* monoclinic In3Ga2Sn2 in #12: r2SCAN meta-GGA Ga–Ga nearest-neighbor distance 2.52 angstrom, d_NN(Ga–Sn) 2.85 angstrom, d_NN(In–Ga) 3.01 angstrom, d_NN(In–Sn) 3.16 angstrom
* tetragonal Pt3CuBe2 in #123: r2SCAN meta-GGA mean Bader basin volume V_Bader of Pt 19.3 Å3, mean Bader basin volume V_Bader of Cu 10.4 Å3, mean Bader basin volume V_Bader of Be 1.9 Å3
* orthorhombic LiCrAsO in #51: r2SCAN meta-GGA μ_Cr 1.89 μ_B, μ_As -0.23 μ_B, μ_O 0.03 μ_B
* monoclinic NaTlGaI3 in #11: r²SCAN+rVV10 Ga–Ga nearest-neighbor distance 2.76 angstrom, d_NN(Ga–I) 2.78 angstrom, d_NN(Na–I) 3.10 angstrom, d_NN(Tl–I) 3.38 angstrom
* monoclinic SrMg2Cu2 in #12: r2SCAN meta-GGA mean Bader basin volume V_Bader of Sr 21.5 Å3, mean Bader basin volume V_Bader of Mg 15.7 Å3, mean Bader basin volume V_Bader of Cu 31.0 Å3
* monoclinic Li3MnTaO6 in #5: r²SCAN+U electron effective mass along b 2.4 m_0, effective mass of electrons at an angle of 10° to [101] 2.5 m_0, effective mass of electrons at an angle of 10° to [10−1] 6.0 m_0
* monoclinic BaPt2BiSb in #11: r²SCAN+rVV10 N(E_F) 0.53 per eV per atom
* Ba2Mg6Au3 in P-62m: r2SCAN meta-GGA n(Ba 5p) per atom summed over filled states 6.0, band center ε_5p − E_F of occupied Ba states -13.97 eV, n(Au 5d) per atom summed over filled states 9.8, band center ε_5d − E_F of occupied Au states -4.86 eV